BaLaTe2F (space group P4/nmm) / PET-MAD-S 1.6+D3(BJ) (machine-learned potential) / elastic constant C44: 19.83 GPa / ν (Hill average): 0.258 / polycrystalline P-wave velocity: 3.591 km/s / polycrystalline transverse sound velocity: 2.052 km/s / θD from the mean sound velocity: 212.5 K
SnGe5Si2 (space group Pmm2, No. 25) / vdW-DF3-opt2 / electronic density of states near the Fermi level (within about 0.2 eV): 0.016 states/eV per atom
Mn5Ir4 (space group I4/mmm, No. 139), external pressure of 3 GPa / r²SCAN (remark: not the ground state) / net spin moment: 1.48 μB/atom
Lu2ScAgO6 (space group P-1) / GGA-PBEsol / E_form: -2.77 eV/atom
Bi4As2O3 (space group P-3m1, No. 164) / rVV10 (remark: without LO-TO splitting) / highest phonon wavenumber at q = 0 (without LO–TO splitting): 275 cm-1
Mn2Fe3Pd3 (space group R-3m, No. 166) / GGA-PBEsol (remark: not the ground state) / volumetric mass density: 9.292 g/cm^3 / mean distance to the closest neighbouring atom: 2.591 Å / a-axis lattice constant: 2.703 Å / unit-cell parameter c: 50.55 Å / average distance from the Pd site to its 12 nearest neighbors: 2.675 Å
Cr5Al2CN2 (space group R-3m, No. 166), NSP calculation / GGA-PBEsol / a-axis lattice constant: 2.835 Å / unit-cell parameter c: 44.41 Å / volumetric mass density: 5.703 g/cm^3 / mean distance to the closest neighbouring atom: 2.072 Å
Ni12InSi3 (space group P4/mmm) / SevenNet-0 (machine-learned potential) / arithmetic mean of the Voigt and Reuss shear moduli: 56.57 GPa / Young's modulus E in the Hill approximation: 154.3 GPa / elastic constant C11: 243.5 GPa / elastic constant C12: 162.0 GPa / elastic constant C13: 159.9 GPa / elastic constant C33: 245.4 GPa